First-principles data

Calculations on KNa2SbS2Se2 (Fmm2) with GGA-PBEsol (remark: doubtful: the cell and its end members may not have kept one structure) yield an enthalpy of mixing ΔH_mix from the Fmm2 end members Na3SbS2Se2 and K3SbS2Se2 of -15.21 meV per atom. With HSE12s, we obtain for K2NaSbS2Se2 (Fmm2) (remark: doubtful: it includes the strain energy of another functional's geometry) an enthalpy of mixing ΔH_mix from the Fmm2 end members Na3SbS2Se2 and K3SbS2Se2 of 0.035 meV per atom.